First-principles data

When SiC (phase not stated) is measured, the band gap is 3.3 eV. We ran HSE06 on SiC [#194] and found that its calculated band gap is 1.41 eV.

When ordered Sc$_{0.5}$Ga$_{0.5}$N [#156] (in the unit cell of ScAlN$_{2}$) is calculated with GW (G₀W₀@PBE), the calculated band gap is 3.27 eV.

We ran rev-vdW-DF2 on ordered RuGe$_{0.75}$Si$_{0.25}$ [#146] (remark: doubtful: the gap is so narrow that the bands may be crossed or inverted) and found that its calculated band gap is 0.13 eV.

When CuFeS$_{2}$O$_{8}$ [#12] is calculated with PBEsol (remark: doubtful), the calculated band gap is 0.00 eV.

In experiments on BaZrO3 (Pm-3m), the band gap is 5.3 eV (cubic perovskite). When cubic BaZrO$_{3}$ (initial symmetry R3m) is calculated with HSE06@PBE, the calculated band gap is 4.97 eV.

When Lu3InS4 [Pm-3m] is calculated with LDA, the calculated band gap is 0.00 eV.

When Sr2TiRuO6 [I4/m] is calculated with HSE06, the calculated band gap is 0.00 eV.

We ran r2SCAN on ordered Zr$_{0.5}$Ti$_{0.5}$N [#187] (initial symmetry P3m1) and found that its calculated band gap is 0.00 eV.

When a 2D sheet of In$_{6}$TeS$_{2}$Se$_{3}$ (both in-plane lattice constants changed by -1.2%) is calculated with HSE06@PBE, the calculated band gap is 2.37 eV.

We ran r2SCAN on Pt$_{5}$PdGe$_{2}$Si [#38] (pressurized to 6 GPa) and found that its calculated band gap is 0.00 eV.

We ran PBEsol on Ta$_{6}$CN$_{2}$ [#149] (+2.4% uniaxial strain parallel to [0001]) and found that its calculated band gap is 0.00 eV.

We ran PBE on Cs$_{2}$AuInBr$_{6}$ [#225] (pressurized to 0.5 GPa) and found that its calculated band gap is 0.00 eV.